Computed values

crystal, case, method, remark, areal density of Zn(film)–Nb(electrode) contacts [per nm²], d_min(Zn_film–Nb_electrode) [Å], mean separation of film Zn and electrode Nb atoms in contact across the interface [Å], areal density of Mg(film)–Nb(electrode) contacts [per nm²], d_min(Mg_film–Nb_electrode) [Å], mean separation of film Mg and electrode Nb atoms in contact across the interface [Å]
hexagonal wurtzite Zn0.67Mg0.33O(0001) slab between the N-terminated (111) surfaces of two NbN electrodes shorted together, "monodomain film with 8 cation planes and abrupt contacts, minority cation ordered in zigzag chains, mismatch taken up by straining the rocksalt NbN, contact at the head end of P", r2SCAN+rVV10, not checked against measurements; an electrode reconstructed, 7.3, 3.38, 3.38, 7.3, 3.45, 3.53